Computed values

r2SCAN+rVV10 gives Na4CdP2 (#5) a formation energy ΔEcp relative to the most competing phases of 13 meV per atom. r2SCAN gives AgHgBeInTe4 (I-4) a formation energy ΔEcp relative to the most competing phases of 30 meV per atom. optB86b-vdW gives PSe2 (#164) a formation energy ΔEcp relative to the most competing phases of 39 meV per atom. r2SCAN+U predicts that Cu3Ti2O6 (C2/m) has a formation energy ΔEcp relative to the most competing phases of 34 meV per atom. r2SCAN gives Hf3Ti2NbN6 (#8) a formation energy ΔEcp relative to the most competing phases of 53 meV per atom and a density of states at the Fermi level of 0.32 per eV per atom. r2SCAN predicts that ZrTi2 (#12) has a formation energy ΔEcp relative to the most competing phases of 59 meV per atom and a density of states at the Fermi level of 1.02 per eV per atom. r2SCAN gives Sc4Zr2Si6O19N2 (#12) a formation energy ΔEcp relative to the most competing phases of 51 meV per atom. r2SCAN predicts that Ba3AuSn33 (#160) (remark: with spin-orbit coupling) has a formation energy ΔEcp relative to the most competing phases of 51 meV per atom.